{"formula": "MoP (molybdenum phosphide)", "sg": "P63/mmc", "xc": "vdW-DF2", "average DOS within approximately ±0.4 eV of the Fermi level [states/eV per atom]": 0.434}